With r2SCAN+rVV10, we obtain for CsK4Br5 (Immm) an electron effective mass along the a axis of 0.39 m0, an electron effective mass along [010] of 0.39 m0 and a me*[001] of 0.40 m0.
Calculations on Li3Fe2HP4O14 (P-1) with r2SCAN+U yield a hole mass along the b-axis of 34 m0.
Calculations on BaNi2P2 (Fddd) with r²SCAN yield an EFG Vzz (Ba) of -1.37 ×10²¹ V/m², an EFG asymmetry (Ba) of 0.61, an absolute value of eQV_zz/h at the barium nucleus of 7.80 MHz, a highest Ba NQR frequency of 4.13 MHz, an EFG Vzz (Ni) of 0.65 ×10²¹ V/m² and an EFG asymmetry (Ni) of 0.34.
Calculations on KIr2O2Cl6 (Immm) with r2SCAN+rVV10 yield a density of states at the Fermi level with spin-orbit coupling of 0.20 per eV per atom and a cohesive energy including spin-orbit coupling of 3.59 eV per atom.
With r²SCAN, we obtain for AuSe2 (P2_1/m) an onset of interband transitions of 0.63 eV, an αs (opaque sample) of 54 %, a light transmittance τv of a 10 nm layer of 22 %, a spectral width of the indefinite-permittivity range of 0.00 eV and a mean interband ε″ (800–2500 nm) of 9.7.
Calculations on Sc5RuAu4 (P4/mmm) with r²SCAN yield a volume of 18.7 Å3/atom.
With r2SCAN+U, we obtain for La2U2O7 (Fd-3m) a net magnetic moment μ of 0.36 μB per atom.
Calculations on YRh3 (P63/mmc) with r²SCAN yield an imaginary part of the interband dielectric function at 3 eV of 16 and an imaginary part of the interband dielectric function at 5 eV of 7.0.
With HSE06, we obtain for SrCuSbOSe2 (P2_1/m) a calculated smallest direct band-gap energy Eg,dir of 2.01 eV, a calculated band gap including spin-orbit coupling of 1.78 eV and a calculated SOC-corrected minimum direct gap of 1.91 eV.
With r2SCAN+rVV10, we obtain for C12H22O2 (P2_1) an enthalpy of formation of -0.23 eV per atom.
With r²SCAN, we obtain for Hf4CN2 (C2/m) an elastic stiffness constant C44 of 133 GPa, an elastic stiffness constant C55 of 139 GPa, an elastic stiffness constant C66 of 125 GPa, an elastic stiffness constant C15 of 5.2 GPa, an elastic stiffness constant C25 of -3.1 GPa and an elastic stiffness constant C35 of -5.4 GPa.
With r2SCAN+U+rVV10, we obtain for RbMgVCl6 (C2) a spin splitting between the valence band edges of 1.01 eV and a conduction band edge splitting ΔEc between spin channels of 1.21 eV.